## ScCoPtGa [F-43m, cubic], (110) facet, 6.5 Å thick film
DFT (r2SCAN) results
net spin moment: 0.3 μB per atom

## Rb2VSe5 [C2, monoclinic], (001) facet, 14.8 Å thick film
DFT (PBEsol) results
remark: not the ground state
net spin moment: 0.0 μB per atom